Computed values

With DFT (PBEsol), we obtain for the band of the Al-O stretch of OH bonded to two Al (one mode per cell) at the reacting site after the step O-H* + SiCl4 → O-SiCl3* + HCl on OH-terminated α-Al₂O₃(0001) with 15.3 bridging OH nm⁻² (cell area 1.4 nm²) (remark: the product may have lower forms) a mean bond length ⟨r⟩ of the stretching bonds of 1.814 Å.